Calculated properties

Calculations on gaseous PdO2 (name: palladium dioxide) with ωB97X-D3(BJ) (remark: a ground state's spin is unsure) yield a shortest Pd-O distance (center to ligand) of 1.771 Å, a longest Pd-O distance (center to ligand) of 1.846 Å and a O-Pd-O angle of 180 degrees.